Computed values

BaSrPtGe (#160), substitutional Al impurity at the Ge site, 1 in 7 | PBEsol | density of electronic states g(E) within roughly 0.4 eV on either side of the Fermi level 0.782 states/eV per atom
Ca2Mg3La (#123), neutral Ca vacancy, 72-atom cell | r²SCAN | density of electronic states g(E) within roughly 0.4 eV on either side of the Fermi level 0.902 states/eV per atom
TaMo (I4/mmm), Nb substituting for Ta (8-fold site), 1 in 16 | r²SCAN+SOC | density of electronic states g(E) within roughly 0.4 eV on either side of the Fermi level 0.649 states/eV per atom
T′-lanthanum cuprate, substitutional Au impurity at the Cu site, 1 in 5 | PBEsol (remark: doubtful: the average over energy may be far from the value at the Fermi level itself, and can even change the other way) | density of electronic states g(E) within roughly 0.4 eV on either side of the Fermi level 0.143 states/eV per atom
Cu2NiIn (#129) | SOGGA11 | density of electronic states g(E) within roughly 0.4 eV on either side of the Fermi level 0.435 states/eV per atom
Rh2PdSn (#139) | PBEsol | density of electronic states g(E) within roughly 0.4 eV on either side of the Fermi level 1.099 states/eV per atom
TiPdIn (#189) | HSE06 | density of electronic states g(E) within roughly 0.4 eV on either side of the Fermi level 0.523 states/eV per atom | G_Hill 50.85 GPa | aggregate Young's modulus Y (VRH) 135.5 GPa | elastic stiffness constant C11 223.6 GPa | elastic stiffness constant C12 110.3 GPa | elastic stiffness constant C13 100.1 GPa
SrRh6SbAs3 (#187), neutral Sr self-interstitial, 33-atom cell | HSE06 | density of electronic states g(E) within roughly 0.4 eV on either side of the Fermi level 0.352 states/eV per atom